With optB86b-vdW, we obtain for Mg2Al2S5 (P-3m1) a mass per unit volume of 2.43 g/cc and a formation energy with respect to competing phases of 35 meV/atom.
Calculations on a (110) slab of chalcopyrite ZnSiP2 (I-42d) (atoms: as cut) with r2SCAN+rVV10 yield a semilocal ionization energy of 5.55 eV and an electron affinity at the semilocal level of 4.05 eV.
Calculations on a (331) slab of zinc-blende GaAs (F-43m) with r²SCAN (remark: may be polar) yield a surface energy σ of 1.0 J/m². As measured, GaAs (zinc-blende, F-43m) has a surface energy of 0.86 J/m² ((110) face).
With r²SCAN, we obtain for ScRuP (P-62m) a net magnetization of 0.0 μB/atom.